Calculated properties

With HSE, we obtain for the (010) surface of WMo (space group Amm2) (8.9 Å film) (remark: doubtful: it includes the strain energy of another functional's geometry) a surface energy of 3.57 J/m².